| Crystal | Space group | Functional | Result |
|---|---|---|---|
| rhombohedral F6 Fe1 In1 | R-3 | r2SCAN+U shifted to the HSE06 gap | real part of the refractive index at 589 nm with the electric field perpendicular to c 1.53; c-axis refractive index at 589 nm 1.54 |
| monoclinic Ba2 F8 W1 | C2/m | r2SCAN+U shifted to the HSE06 gap | index of refraction for b-polarized light (589 nm) 1.53; refractive index at 589 nm at 34° to the c axis 1.56; index of refraction at 589 nm along a principal axis tilted 15° from a 1.58 |
| C36H20N10O10Pb2 | P-1 | r2SCAN+rVV10 shifted to the HSE06 gap | refractive index at 589 nm at 22° to the c axis 1.63; n(589 nm) at 40° from the b axis 2.16; index of refraction at 589 nm along a principal axis tilted 54° from a 2.18 |
| monoclinic Er2 Na3 Tb1 Te6 | C2/m | r2SCAN+rVV10 shifted to the HSE06 gap | index of refraction at 589 nm for light polarized perpendicular to the ab-plane 2.72; index of refraction for b-polarized light (589 nm) 3.02; refractive index n along [100] at λ = 589 nm 3.02 |
| monoclinic Ba3 P3 Sn1 | P2_1/c | r2SCAN+rVV10 shifted to the HSE06 gap | index of refraction at 589 nm along a principal axis tilted 37° from a 2.58; index of refraction for b-polarized light (589 nm) 3.58; refractive index at 589 nm at 13° to the c axis 3.87 |
| MgBeO2 | Pna21 | r2SCAN shifted to the HSE06 gap | refractive index n along [100] at λ = 589 nm 1.67; index of refraction for b-polarized light (589 nm) 1.67; c-axis refractive index at 589 nm 1.68 |
| orthorhombic Al1 Ca2 Ga1 O5 | Cmc2_1 | r2SCAN shifted to the HSE06 gap | refractive index n along [100] at λ = 589 nm 1.87; index of refraction for b-polarized light (589 nm) 1.86; c-axis refractive index at 589 nm 1.84 |
| orthorhombic Ag1 Bi1 F2 O1 | Cmcm | r2SCAN shifted to the HSE06 gap | refractive index n along [100] at λ = 589 nm 2.17; index of refraction for b-polarized light (589 nm) 2.09; c-axis refractive index at 589 nm 2.00 |
| orthorhombic Cs3 Te4 Tl1 | Immm | r2SCAN+rVV10 shifted to the HSE06 gap | refractive index n along [100] at λ = 589 nm 1.98; index of refraction for b-polarized light (589 nm) 3.30; c-axis refractive index at 589 nm 2.34 |
| monoclinic Br1 Cl2 Sc2 | C2/m | r2SCAN+rVV10 shifted to the HSE06 gap | refractive index at 589 nm at 35° to the c axis 1.21; index of refraction for b-polarized light (589 nm) 1.82; index of refraction at 589 nm along a principal axis tilted 16° from a 1.92 |
| RbTl2VCl5 | Immm | r2SCAN+U+rVV10 shifted to the HSE06 gap | refractive index n along [100] at λ = 589 nm 1.92; index of refraction for b-polarized light (589 nm) 1.89; c-axis refractive index at 589 nm 1.97 |
| tetragonal Fe1 Ge1 K2 Te4 | I-42m | r2SCAN+rVV10 shifted to the HSE06 gap | real part of the refractive index at 589 nm with the electric field perpendicular to c 2.83; c-axis refractive index at 589 nm 2.56 |
| monoclinic C12H16N2O4Se | C2 | r2SCAN+rVV10 shifted to the HSE06 gap | c-axis refractive index at 589 nm 1.61; index of refraction for b-polarized light (589 nm) 1.77; refractive index n along [100] at λ = 589 nm 1.84 |
| monoclinic La2 Np1 O8 Y1 | P2/m | r2SCAN shifted to the HSE06 gap | refractive index at 589 nm at 28° to the c axis 2.52; index of refraction for b-polarized light (589 nm) 2.68; index of refraction at 589 nm along a principal axis tilted 33° from a 2.70 |
| orthorhombic Ba1 Sn1 Sr1 | Pnma | r2SCAN shifted to the HSE06 gap | refractive index n along [100] at λ = 589 nm 3.18; index of refraction for b-polarized light (589 nm) 3.26; c-axis refractive index at 589 nm 3.43 |
| monoclinic K2 O6 Sc2 Sn1 | C2/m | r2SCAN shifted to the HSE06 gap | index of refraction at 589 nm for light polarized perpendicular to the ab-plane 1.75; refractive index n along [100] at λ = 589 nm 1.87; index of refraction for b-polarized light (589 nm) 1.87 |
| monoclinic Au1 Bi1 S2 | Cm | r2SCAN+rVV10 shifted to the HSE06 gap | refractive index at 589 nm at 36° to the c axis 3.71; index of refraction for b-polarized light (589 nm) 4.35; index of refraction at 589 nm along a principal axis tilted 45° from a 4.60 |
| Na4Ac3PuS8 | R-3m | r2SCAN+rVV10 shifted to the HSE06 gap | real part of the refractive index at 589 nm with the electric field perpendicular to c 2.19; c-axis refractive index at 589 nm 2.06 |
| orthorhombic Eu2 Ni1 O5 Ra1 | Immm | r2SCAN+U shifted to the HSE06 gap | refractive index n along [100] at λ = 589 nm 2.20; index of refraction for b-polarized light (589 nm) 2.36; c-axis refractive index at 589 nm 2.48 |
| NiS2O6F2 | P-3 | r2SCAN+U+rVV10 shifted to the HSE06 gap | real part of the refractive index at 589 nm with the electric field perpendicular to c 1.61; c-axis refractive index at 589 nm 1.54 |
| triclinic Na5 Ni6 O12 | P1 | r2SCAN+U shifted to the HSE06 gap | n(589 nm) at 41° from the b axis 2.24; index of refraction at 589 nm along a principal axis tilted 17° from a 2.85; refractive index at 589 nm at 44° to the c axis 2.90 |
| monoclinic Ba2 Li3 N4 Ta1 | C2/c | r2SCAN shifted to the HSE06 gap | index of refraction at 589 nm along a principal axis tilted 15° from a 2.40; refractive index at 589 nm at 44° to the c axis 2.40; index of refraction for b-polarized light (589 nm) 2.45 |
| FeV2(PO4)3 | P-1 | r2SCAN+U shifted to the HSE06 gap | refractive index at 589 nm at 24° to the c axis 0.78; index of refraction at 589 nm along a principal axis tilted 45° from a 1.43; n(589 nm) at 50° from the b axis 1.67 |
| tetragonal Mg1 Na1 Sb1 | P4/nmm | r2SCAN+rVV10 shifted to the HSE06 gap | real part of the refractive index at 589 nm with the electric field perpendicular to c 3.49; c-axis refractive index at 589 nm 3.32 |